Computed values

KDy2NiO5 (C2/m, #12) | r2SCAN+U (remark: 4f moments left out) | largest local moment 1.53 Bohr magnetons | magnetic polarization J 0.10 T | min(E_non-FM) − EFM 2 meV per magnetic atom
CrVO5 (P4/n) | r2SCAN+U | largest local moment 0.78 Bohr magnetons | magnetic polarization J 0.00 T | min(E_non-FM) − EFM -7.9 meV per magnetic atom
MnOsF6 (R-3, #148) | r2SCAN+U | largest local moment 4.22 Bohr magnetons | magnetic polarization J 0.32 T
Na2AgHgF6 (P21/c, #14) | r²SCAN | largest local moment 0.56 Bohr magnetons | magnetic polarization J 0.00 T | min(E_non-FM) − EFM -1 meV per magnetic atom
Cs3FeO3 (P63/m, #176) | r2SCAN+rVV10 | largest local moment 3.37 Bohr magnetons | magnetic polarization J 0.32 T
KTcO2F (P4/mmm, #123) | r²SCAN | largest local moment 1.31 Bohr magnetons | magnetic polarization J 0.00 T | absolute DOS spin polarization at EF 0.0 % | min(E_non-FM) − EFM -232 meV per magnetic atom
GdB2C (Pmma) | r²SCAN | largest local moment 6.92 Bohr magnetons | magnetic polarization J 0.00 T | absolute DOS spin polarization at EF 0.0 % | min(E_non-FM) − EFM -10 meV per magnetic atom
NaMnPO4·3H2O (P3, #143) | r²SCAN | largest local moment 4.25 Bohr magnetons | magnetic polarization J 0.00 T | min(E_non-FM) − EFM -1 meV per magnetic atom